PET-OMat-S+D3(BJ) (machine-learned potential) predicts that Ga4TeSe2S (space group P3m1) has a bulk modulus B of 30 GPa.
PBE gives zinc-blende GaP (space group F-43m) a bulk modulus B of 77 GPa. In experiments on it, the bulk modulus is 89 GPa (cubic).